Compound  Symmetry  Method  Result
hexagonal ScIr2  #194  r²SCAN  (ρλ)_max (worst transport axis) 52.2 ×10⁻¹⁶ Ω m²
tetragonal SrLaZn2  #123  r²SCAN  (ρλ)_max (worst transport axis) 34.2 ×10⁻¹⁶ Ω m²; spin polarization of the current -11 %